Simulation summary

crystal, space group, system, theory, remark, result
H2O adsorption on clean Ia-3 Y2O3(111), -, "coverage 0.52 per nm², intact", ωB97M-V//r²SCAN+rVV10, "at best metastable, as a reacted form is lower in r2SCAN+rVV10", adsorption energy (negative if bound) -0.99 eV
β1-NiZn, -, -, optB88-vdW//rev-vdW-DF2, not checked against measurements, temperature-dependent free energy of formation evaluated at 200 °C in the harmonic approximation -0.238 eV/atom; temperature-dependent free energy of formation evaluated at 300 °C in the harmonic approximation -0.234 eV/atom; temperature-dependent free energy of formation evaluated at 400 °C in the harmonic approximation -0.230 eV/atom
CuAu-I ordered InGaAs2, P-4m2, "interstitial H, In and Ga in alternate (001) planes (the real alloy is mostly random), charge +1, atom: As with 1 H at 1.54 Å, 1 Ga at 2.48 Å and 2 In at 2.64 Å, 1.5 Å from the defect", HSE06 ΔSCF on r²SCAN geometries, such values missed their lab check; one k-point can split like atoms by about 0.3 eV, As 3d core-level shift relative to the perfect crystal 0.83 eV
(100) HfF4 surface, -, "reaction Hf(HCOO)3* + F* + HCOOH(g) → Hf(HCOO)4* + HF(g) at a top Hf atom (originally bonded to 6 F), 1.52 nm² cell", rev-vdW-DF2//r²SCAN+rVV10, not checked against measurements; a state may be metastable, reaction energy of ligand uptake 0.72 eV